Computed values

With r²SCAN, we obtain for intermetallic MnCo2Rh6 in P-31m, trigonal a bulk modulus B0 of 230 GPa. Calculations on the (210) surface of KWO3 in Pn-3 with r²SCAN+rVV10 (remark: perhaps lowered by a distortion) yield a surface energy per unit area of 1.00 J/m2. With r²SCAN+rVV10, we obtain for the (110) surface plane of thallium gallium telluride TlGaTe2 in I4/mcm, tetragonal (remark: may be polar) a surface energy per unit area of 0.60 J/m2. Calculations on the rubidium tungsten oxide Rb4W4O13 in P4/mmm, tetragonal with r²SCAN yield a bulk modulus B0 of 131 GPa. Calculations on Ba8Ga4HfTiTe2O24 in R-3m, rhombohedral with DD-r²SCANH with spin-orbit coupling yield a smallest vertical gap relative to the band gap Eg, both from DD-r2SCANH of 0.00 eV. Calculations on Gd2Ti2O5Se2 in I4/mmm, tetragonal with r²SCAN yield a bulk modulus B0 of 91 GPa. With r²SCAN+U ΔSCF, scaled to measurement, we obtain for Ba2Sr2Ca2H7Cl4F in Pmm2, orthorhombic a predicted lowest Ce³⁺ 4f → 5d excitation energy of 1.80 eV. Calculations on the calcium iridium silicide CaIrSi in Pnma, orthorhombic with r²SCAN yield an E_form of -0.85 eV per atom. With r²SCAN, we obtain for the rubidium titanium oxide RbTi2O4 in P-1, triclinic an E_form of -2.99 eV per atom. With r²SCAN+rVV10, we obtain for the lithium bismuth oxide Li3BiO4 in P2/c, monoclinic a density of 6.05 g/cm3, an energy above the convex hull of competing phases of -40 meV atom⁻¹ and a crystal binding energy relative to isolated atoms of 4.07 eV per atom. With r²SCAN+U (on a learned potential's structures, which DFT didn't relax again where its forces were small, with any size correction from that potential's own relaxations), we obtain for the copper magnesium oxide Cu3Mg16O19 in P1, triclinic (remark: here with no correction for the supercell's size) an O vacancy migration barrier along the lowest-energy path of 2.73 eV. Calculations on the radium aluminum silicide RaAl3Si in P4/nmm, tetragonal with r²SCAN yield a modulus of rigidity (G) of 37 GPa and a Young's modulus E of 90 GPa.